{"compound": "Zn3S2Te(100) surface", "space_group": "Imm2", "system": "slab thickness = 9.9 Å", "method": "SevenNet-0 (machine-learned potential)", "γ_surf [J/m^2]": 0.26}
{"compound": "NiGaSn", "space_group": "F-43m", "system": "neutral Sn interstitial, 24-atom cell", "method": "DFT-r2SCAN", "average DOS within approximately ±0.4 eV of the Fermi level [states/eV per atom]": 0.326}
{"compound": "FePt3(10-10) surface", "space_group": "P6_3/mmc", "system": "slab thickness = 9.5 Å", "method": "DFT-PBEsol", "average DOS within approximately ±0.2 eV of the Fermi level [states/eV per atom]": 1.210, "spin polarisation of the electronic states near the Fermi level [%]": -21.08, "maximum local spin moment [Bohr magnetons]": 3.228}
{"compound": "Au5Sn", "space_group": "R32", "method": "HISS", "average DOS within approximately ±0.4 eV of the Fermi level [states/eV per atom]": 0.222}
{"compound": "CaPt3B", "space_group": "P-31m", "system": "neutral Ar interstitial, 30-atom cell", "method": "rMS-RPBEl", "average DOS within approximately ±0.4 eV of the Fermi level [states/eV per atom]": 0.293}
{"compound": "YSeF", "space_group": "Pnma", "system": "neutral H in an interstitial position (H_{i}), 24-atom supercell, elemental reference states", "method": "DFT (LDA)", "remark": "doubtful: it includes the strain energy of another functional's geometry", "E_form [eV]": 1.67}
{"compound": "YZr2Pt9", "space_group": "P4/mmm", "system": "W-on-Zr substitution (W_{Zr}), 1 of 4 replaced", "method": "HISS", "average DOS within approximately ±0.4 eV of the Fermi level [states/eV per atom]": 0.144}
{"compound": "TaVPd6", "space_group": "P4/mmm", "method": "DFT-HSE06", "average DOS within approximately ±0.4 eV of the Fermi level [states/eV per atom]": 0.197, "maximum local spin moment [Bohr magnetons]": 2.215}
{"compound": "ordered Mg0.25Hg0.75S", "space_group": "P-43m", "system": "Cl-on-S substitution (Cl_{S}), 1 of 32 replaced", "method": "DFT-HSE06", "energy of substitution [eV]": -0.05}
{"compound": "SrLaNiO4", "space_group": "I4mm", "system": "Cd substituting for Ni, 1 in 5", "method": "DFT-HSE06", "average DOS within approximately ±0.4 eV of the Fermi level [states/eV per atom]": 0.076, "spin polarisation of the electronic states near the Fermi level [%]": 100, "total spin moment per cell [Bohr magnetons]": 3, "maximum local spin moment [Bohr magnetons]": 0.945}
{"compound": "CuAl2-type Ta2Ni", "space_group": "I4/mcm", "system": "In substituting for Ni, 1 in 8", "method": "DFT-PBEsol", "energy of substitution [eV]": 2.28}
{"compound": "Pb2CdSSe2", "space_group": "Imm2", "system": "(100) surface, 10.3 Å film", "method": "DFT-r2SCAN", "calculated bandgap energy [eV]": 0.00}